Simulation summary

formula; symmetry; case; method; result
Ba2GaTaO6; P4/mmm; +1.2% biaxial strain in the (100) plane; PBEsol; "lattice constant c 8.250 Å; density 7.747 g/cm³; mean distance to the nearest neighbour 2.138 Å; shortest distance from Ga to its first shell of neighbours 1.990 Å; strain normal to the (100) plane -0.710 %"
Cl1 Hf2 P1 Si2; P4mm; -; PET-OMAD-S (machine-learned potential); volume 16.5 Å³/atom
Mo1 Se1 Te1; P-6m2; +2.4% biaxial (0001) strain at constant perpendicular cell length; HSE03; calculated smallest direct gap 0.537 eV
GeHfO3; Amm2; -; HSEsol; calculated smallest direct gap 4.195 eV